Ga2AlIn5Ba2 in No. 115 by PET-OMAD-S (machine-learned potential) → energy of mixing from Ba2In5Al3 and Ba2In5Ga3 in the P-4m2 structure -5.473 meV/atom